First-principles data

1. open-framework Si (Si24) (space group Cmcm, No. 63), uniaxial [001] strain of +1.6%, laterally clamped: MS0 hole effective mass mh* harmonically averaged over directions 0.338 m₀, strain-induced change in total energy 2.750 meV per atom, longitudinal stress in uniaxial tension (+) or compression (−) 2.551 GPa [measured: unstrained Si (Fd-3m): hole mass 0.56 m_e (averaged mass)]
2. C4H5BrN2O (space group P-1, No. 2), P = 3 GPa: rVV10 hole effective mass mh* harmonically averaged over directions 2.333 m₀
3. ordered Sn0.5Ge0.5Se (space group Pm, No. 6), uniaxial strain ε = -0.75% along [010]: LDA hole effective mass mh* harmonically averaged over directions 0.329 m₀
4. Sr2OTe (space group P4/nmm, No. 129), P = 2 GPa: MGGAC hole effective mass mh* harmonically averaged over directions 0.790 m₀, median optical excitation energy 6.813 eV